First-principles data

Within HSE06 ΔSCF on r2SCAN+rVV10 geometries, an N atom (in C8H25HfN4; bonded to 2 C and Hf; one of 3 alike) of reacted Hf(NMe2)4 (turned into C8H25HfN4 (with H from the slab, on O)) on β-Si3N4(0001) with 6.0 OH and 6.0 NH per nm² (coverage 0.67 per nm²) (remark: not checked against measurements; the surface is metastable, as it has a lower form; other products may be lower) is found to have a N 1s binding energy minus that of N bonded to 2 C and one Hf in Hf(NMe2)4 gas of -0.11 eV.

An N atom (in C8H26N4Zr; bonded to 2 C and Zr; one of 2 alike) of reacted Zr(NMe2)4 (turned into C8H26N4Zr (with H2 from the slab, on O)) on a-SiO₂ with OH coverage of 4.1 nm⁻² (adsorbate coverage of 0.69 per nm²) was studied in HSE06 ΔSCF on r2SCAN+rVV10 geometries (remark: not checked against measurements; one small patch, and a learned potential made the glass; the surface is metastable, as it has a lower form; other products may be lower), where its core-level shift (CLS) of N 1s relative to N with 2 C and one Zr as bonded neighbours in the isolated Zr(NMe2)4 molecule equals 0.49 eV.

Within HSE06 ΔSCF on r2SCAN+rVV10 geometries, an N atom (bonded to 2 H and N, and to Hf of the surface; donating an H bond to O) of intact adsorbed N2H4 on bare monoclinic HfO2(-111) (coverage 0.76 per nm²) (remark: not checked against measurements) is found to have a chemical shift ΔEb of the nitrogen 1s binding energy relative to nitrogen bonded to 2 hydrogen atoms and to nitrogen in N₂H₄ vapour of 0.63 eV.

An N atom (bonded to 3 C, and to Ru of the surface) of intact adsorbed NMe3 on clean (0001) surface of ruthenium (adsorbate coverage of 0.99 per nm²) was studied in RPBE ΔSCF on r2SCAN+rVV10 geometries (remark: not checked against measurements), where its core-level N 1s binding-energy shift (relative to N bonded to 3 C in gaseous NMe3, after adding the adsorbate-free surface's work function) equals 0.29 eV.

An N atom (bonded to 1 H at 1.02 Å and 3 Si at 1.79 to 1.91 Å; 3.4 Å from the defect's centre; 3.2 Å into the amorphous Si3N4 from the interface at the metal face (0001) of Al0.25Ga0.75N) at an N vacancy (charge 0; spin moment 1 μB; 3.4 Å into the amorphous Si3N4 from the interface at the metal face (0001) of Al0.25Ga0.75N) in a stack of Si₃N₄/Al₀.₂₅Ga₀.₇₅N (polar faces) was studied in r2SCAN ΔSCF on HSE06 geometries (remark: atoms' shifts narrowly missed their lab check; one small model of the interface; the mean of any spin-split line), where its N 1s chemical shift relative to the same atom in the absence of the defect equals 2.14 eV.

An N atom (bonded to 2 H and N, and to Cu of the surface; one of 2 alike) of intact adsorbed N2H4 on clean (111) surface of copper (adsorbate coverage of 1.14 per nm²) was studied in r2SCAN ΔSCF on r2SCAN+rVV10 geometries (remark: not checked against measurements), where its N 1s core-level shift relative to N bonded to 2 H and one N in gas-phase N₂H₄ after adding the work function of the adsorbate-free surface equals -0.14 eV, its initial-state contribution to the N 1s core-level shift relative to N bonded to 2 H and N in gas-phase N₂H₄ (work function of the adsorbate-free surface added) equals 3.23 eV and its final-state term of the N 1s CLS (ref. N bound to 2 H and N in N₂H₄ gas, adsorbate-free surface WF added) equals -3.37 eV.

Within r2SCAN ΔSCF on HSE06 geometries, an N atom (bonded to 4 Ga at 1.94 to 1.96 Å; 6.2 Å into the GaN from the interface at the N face (000-1) of GaN) in a stack of coherent epitaxial film of Al₀.₂₅Ga₀.₇₅N on the (0001) surface of GaN (remark: atoms' shifts narrowly missed their lab check; one small model of the interface; the alloy is an ordered stand-in) is found to have a N 1s BE shift (reference: mean peak position inside the GaN) of 0.00 eV.

Within r2SCAN ΔSCF on r2SCAN+rVV10 geometries, an N atom (bonded to 2 C and Hf; one of 2 alike) of intact adsorbed HfCp(NMe2)3 on amorphous InGaZnO4 with 6.9 OH per nm² (coverage 0.86 per nm²) (remark: not checked against measurements; one small patch, and a learned potential made the glass; the surface is metastable, as it has a lower form) is found to have a XPS N 1s chemical shift referenced to N bonded to 2 C and one Hf in gaseous tris(dimethylamido)cyclopentadienylhafnium of -0.14 eV, an initial-state contribution to the N 1s core-level shift relative to N bonded to 2 C and Hf in gas-phase HfCp(NMe2)3 of 0.72 eV and a core-hole screening contribution to the N 1s BE shift (referenced to N with 2 C and one Hf as bonded neighbors in HfCp(NMe2)3 vapor) of -0.86 eV.

An N atom (in C6H18HfN3; bonded to 2 C and Hf; accepting an H bond from O; one of 3 alike) of the adsorbed product of the step O-H* + Hf(NMe2)4 → O-Hf(NMe2)3* + HNMe2 on GaAs (110) face with all top gallium sites singly occupied by OH and all top arsenic sites singly occupied by hydrogen (adsorbate coverage of 0.74 per nm²) was studied in r2SCAN ΔSCF on r2SCAN+rVV10 geometries (remark: not checked against measurements; the surface is metastable, as it has a lower form; the product may have lower forms), where its N 1s binding energy minus that of N bonded to 2 C and one Hf in Hf(NMe2)4 gas equals -0.58 eV, its initial-state N 1s CLS vs N bonded to 2 C and Hf in Hf(NMe2)4(g) equals 0.54 eV and its final-state contribution to the N 1s binding energy shift relative to N bonded to 2 C and Hf in gas-phase Hf(NMe2)4 equals -1.12 eV.

An N atom (bonded to 2 C, and to Ti of the surface) of intact adsorbed imidazole on bare TiN(100) (coverage 0.86 per nm²) was studied in RPBE ΔSCF on r2SCAN+rVV10 geometries (remark: not checked against measurements; the hole is probably overscreened in this small cell), where its core-level N 1s binding-energy shift (relative to N bonded to 2 C in gaseous imidazole, after adding the adsorbate-free surface's work function) equals -1.80 eV.

Within PBEsol ΔSCF on r2SCAN+rVV10 geometries, an N atom (bonded to 3 H, and to Ir of the surface) of intact adsorbed NH3 on clean (111) surface of iridium (adsorbate coverage of 0.98 per nm²) (remark: not checked against measurements) is found to have a N 1s BE shift from N with 3 bonded H neighbors in NH₃ vapor (WF of the adsorbate-free surface added) of 0.19 eV.

A surface N atom (bonded to 4 Ga; 2.8 Å below the surface's top heavy atom; one of 12 alike) of GaN(0001), with three Cl for every four top Ga atoms was studied in HSE06 ΔSCF on r2SCAN+rVV10 geometries (remark: its lab check passed, but had no case like this; the slab has an unscreened polarization field; the slab's own field lowers the top's lines by roughly 0.2 eV against the substrate's), where its N 1s BE shift from the substrate signal equals -0.07 eV.

An N atom (bonded to H, N and C, and to Mo of the surface) of intact adsorbed 1,2,4-triazole on clean (110) surface of molybdenum (adsorbate coverage of 0.89 per nm²) was studied in PBEsol ΔSCF on r2SCAN+rVV10 geometries (remark: not checked against measurements), where its core-level N 1s binding-energy shift (relative to N bonded to H, C and N in gaseous triazole, after adding the adsorbate-free surface's work function) equals -2.38 eV.

Within r2SCAN ΔSCF on r2SCAN+rVV10 geometries, an N atom (bonded to 2 H and C, and to Si of the surface; donating an H bond to Cl) of intact adsorbed BuNH2 on Si(100)-(2×1), with one Cl on each dimer atom (coverage 0.85 per nm²) (remark: not checked against measurements) is found to have a core-level N 1s binding-energy shift (relative to N bonded to 2 H and C in gaseous BuNH2) of 1.46 eV, an initial-state part of the N 1s shift (relative to N bonded to 2 H and C in gaseous BuNH2) of 3.98 eV and a final-state (screening) part of the N 1s shift (relative to N bonded to 2 H and C in gaseous BuNH2) of -2.52 eV.

Within r2SCAN ΔSCF on r2SCAN+rVV10 geometries, an N atom (in C5H16NSi, which has no bond to the surface; bonded to H, 2 C and Si; donating an H bond to O) of reacted SiMe3(NMe2) (turned into C5H16NSi (with H from the slab, with no bond to the surface)) on surface-hydroxylated anatase TiO₂(001) (4.7 OH_t/nm²) (adsorbate coverage of 0.78 per nm²) (remark: not checked against measurements; the real surface's full reconstruction is left out; other products may be lower) is found to have a N 1s core-level shift relative to N bonded to 2 C and one Si in gas-phase SiMe3(NMe2) of 2.87 eV, a N 1s XPS binding energy shift due to initial-state effects, relative to N attached to 2 C and Si in N-(trimethylsilyl)dimethylamine (TMSDMA) vapor of 3.94 eV and a final-state contribution to the N 1s core-level shift relative to N bonded to 2 C and Si in gas-phase SiMe3(NMe2) of -1.07 eV.

Within HSE06 ΔSCF, an N atom (bonded to 1 H at 1.01 Å and 3 Ga at 1.96 to 1.97 Å; bonded to the added H; 3.7 Å into the GaN from the interface at the Ga face (0001) of GaN) at interstitial H (charge +1; 4.7 Å into the GaN from the interface at the Ga face (0001) of GaN) in a stack of SiO2 on the polar faces of GaN (remark: atoms' shifts narrowly missed their lab check; one small model of the interface) is found to have a N 1s chemical shift relative to the same atom in the absence of the defect of 1.26 eV.

Within HSE06 ΔSCF on r2SCAN geometries, nitrogen at a substitutional site complexed with aluminum at a substitutional site in diamond-cubic germanium in Fd3̄m, no. 227 (at the measured lattice, charge -2, atom: N with 1 Al at 1.87 Å and 2 Ge at 1.91 to 1.92 Å, part of the defect) (remark: such values missed their lab check; one k-point can split like atoms by about 0.3 eV) is found to have a N 1s core-level binding energy shift relative to substitutional N on the Ge site in charge state -1 of -0.57 eV.

Within r2SCAN ΔSCF on r2SCAN+rVV10 geometries, an N atom (bonded to 2 C and Si, and to Co of the surface; one of 2 alike) of intact adsorbed SiMe2(NMe2)2 on clean (0001) surface of cobalt (adsorbate coverage of 1.19 per nm²) (remark: not checked against measurements; the hole is probably overscreened in this small cell) is found to have a binding-energy shift ΔEB of the N 1s level from that of N bound to 2 C and Si in gaseous (CH3)2Si[N(CH3)2]2 after addition of the adsorbate-free surface's work function φ of 0.91 eV and a final-state (screening) part of the N 1s shift (relative to N bonded to 2 C and Si in gaseous SiMe2(NMe2)2, after adding the adsorbate-free surface's work function) of -2.24 eV.

An N atom (in C6H15NSi; bonded to 2 C and Si, and to W of the surface) of reacted SiH3(NiPr2) (split into C6H16NSi (on W) and H (on W)) on clean (110) surface of tungsten (adsorbate coverage of 0.88 per nm²) was studied in RPBE ΔSCF on r2SCAN+rVV10 geometries (remark: not checked against measurements; other products may be lower), where its N 1s XPS chemical shift vs. N bonded to 2 C and Si in the free SiH₃(NiPr₂) molecule, corrected by adding the work function of the surface without the adsorbate equals -0.30 eV.

Within PBEsol ΔSCF on HSE06 geometries, an N atom (bonded to 4 Si at 1.78 to 1.89 Å; 1.9 Å from the defect's centre; 0.5 Å into the amorphous Si4O5N2 from the interface) at a Si dangling bond (backed by two N and one O) (charge +1; 1.4 Å into the amorphous Si4O5N2 from the interface) in a stack of (001)Si/Si₄O₅N₂ structure (remark: atoms' shifts narrowly missed their lab check; one small model of the interface) is found to have a N 1s chemical shift relative to the same atom in the absence of the defect of 1.83 eV, an initial-state contribution to the N 1s core-level shift relative to the same atom without the defect of 1.92 eV and a final-state term of ΔEB(N 1s) relative to the same atom in the defect-free model of -0.09 eV.

An N atom (bonded to 1 H at 1.02 Å and 2 Si at 1.77 to 1.80 Å; 1.8 Å into the amorphous Si3N4 from the interface at the N face (000-1) of GaN) in a stack of Si₃N₄/GaN (polar faces) was studied in HSE06 ΔSCF (remark: atoms' shifts narrowly missed their lab check; one small model of the interface; includes this model's interface dipole), where its N 1s BE shift (reference: mean peak position inside the GaN) equals 0.76 eV.

Within r2SCAN ΔSCF, Mg on Al's site next to a vacancy of N in wurtzite AlN in P63mc (charge +2, atom: N with 3 Al at 1.83 to 1.88 Å and 1 Mg at 1.98 Å, 2.0 Å from the defect) (remark: such values missed their lab check) is found to have a N 1s BE shift vs. pristine crystal of 0.32 eV, an initial-state term of ΔEB(N 1s) (defective minus perfect crystal) of 0.44 eV and a ΔEB(N 1s) due to final-state effects (vs. the pristine host) of -0.12 eV.

Within PBEsol ΔSCF on r2SCAN geometries, N on O's site in rhombohedral LaAlO3 in R-3c (charge +3, atom: N with 2 O at 1.46 to 1.51 Å, 1 Al at 1.83 Å and 2 La at 2.41 to 2.66 Å, part of the defect) (remark: such values missed their lab check) is found to have a N 1s core-level binding energy shift relative to substitutional N on the O site in charge state -1 of 6.40 eV.

An N atom (bonded to N and O, and to Ni of the surface) of intact adsorbed N2O on bare NiAl(110) (coverage 1.08 per nm²) was studied in PBEsol ΔSCF on r2SCAN+rVV10 geometries (remark: not checked against measurements; at best metastable, as a reacted form is lower), where its core-level N 1s binding-energy shift (relative to N bonded to N and O in gaseous N2O, after adding the adsorbate-free surface's work function) equals -7.88 eV.

An N atom (bonded to 3 Si at 1.71 to 1.76 Å; 2.6 Å from the defect's centre; 0.1 Å into the amorphous Si3N4 from the interface) at an N dangling bond (backed by two Si) with O in place of the N (charge 0; 0.6 Å into the amorphous Si3N4 from the interface) in a stack of Si3N4 on Si(001) was studied in r2SCAN ΔSCF on HSE06 geometries (remark: atoms' shifts narrowly missed their lab check; one small model of the interface), where its N 1s BE shift (reference: mean peak position inside the amorphous Si₃N₄, defect absent) equals -0.36 eV.

The hydrogen interstitial complexed with a nitrogen atom occupying an oxygen lattice site in cuprite dicopper oxide (charge 0, atom: N with 1 H at 1.05 Å and 4 Cu at 1.84 to 1.92 Å, part of the defect) was studied in r2SCAN ΔSCF (remark: such values missed their lab check), where its N 1s core-level binding energy shift relative to substitutional N on the O site in charge state -1 equals 2.10 eV, its N 1s BE shift due to initial-state effects, relative to the N-on-O defect at q = -1 equals 1.63 eV and its final-state relaxation contribution to the N 1s BE shift (reference: N on the O sublattice at charge -1) equals 0.47 eV.

An N atom (bonded to N, and to Ru of the surface) of intact adsorbed N2 on clean (110)-oriented RuAl surface (adsorbate coverage of 1.00 per nm²) was studied in RPBE ΔSCF on r2SCAN+rVV10 geometries (remark: not checked against measurements), where its N 1s binding energy shift relative to N bonded to N in gas-phase N₂, after adding the work function of the adsorbate-free surface equals -4.98 eV.

An N atom (bonded to 3 Si at 1.76 to 1.78 Å; 1.8 Å from the defect's centre; 0.9 Å into the 4H-SiC from the interface) at a Si dangling bond (backed by two C and one N) (charge 0; spin moment 1 μB; 0.7 Å into the 4H-SiC from the interface) in a stack of nitrided SiO₂ on the (112̄0) face of 4H-SiC was studied in r2SCAN ΔSCF on HSE06 geometries (remark: atoms' shifts narrowly missed their lab check; one small model of the interface; the mean of any spin-split line), where its N 1s chemical shift relative to the same atom in the absence of the defect equals -0.03 eV.

Within r2SCAN ΔSCF on r2SCAN+rVV10 geometries, an N atom (in C2H6N; bonded to 2 C, and to 2 La of the surface) of the adsorbed product of the step Hf(NMe2)4 → Hf(NMe2)3* + NMe2* on clean hexagonal La₂O₃(0001) (adsorbate coverage of 0.83 per nm²) (remark: not checked against measurements; the product may have lower forms; a little less sure, as it converged slowly) is found to have a N 1s binding energy minus that of N bonded to 2 C and one Hf in Hf(NMe2)4 gas of -1.07 eV and a final-state contribution to the N 1s binding energy shift relative to N bonded to 2 C and Hf in gas-phase Hf(NMe2)4 of -1.08 eV.

Within RPBE ΔSCF on r2SCAN+rVV10 geometries, an N atom (bonded to 2 C, and to Rh of the surface) of intact adsorbed pyridine on clean (111) surface of rhodium (adsorbate coverage of 1.01 per nm²) (remark: not checked against measurements) is found to have a core-level N 1s binding-energy shift (relative to N bonded to 2 C in gaseous pyridine, after adding the adsorbate-free surface's work function) of -1.74 eV.

Within HSE06 ΔSCF on r2SCAN+rVV10 geometries, an N atom (bonded to 2 H and C, and to Al of the surface) of intact adsorbed tBuNH2 on amorphous Al2O3 with 7.2 OH per nm² (coverage 0.90 per nm²) (remark: not checked against measurements; one small patch, and a learned potential made the glass; the surface is metastable, as it has a lower form) is found to have a core-level N 1s binding-energy shift (relative to N bonded to 2 H and C in gaseous tBuNH2) of 1.20 eV.

Within r2SCAN ΔSCF, a nitrogen vacancy defect in cubic boron nitride (charge +3, atom: N with 4 B at 1.46 to 1.64 Å, 2.5 Å from the defect) (remark: such values missed their lab check) is found to have a N 1s BE shift vs. pristine crystal of 2.16 eV, an initial-state term of ΔEB(N 1s) (defective minus perfect crystal) of 2.23 eV and a ΔEB(N 1s) due to final-state effects (vs. the pristine host) of -0.07 eV.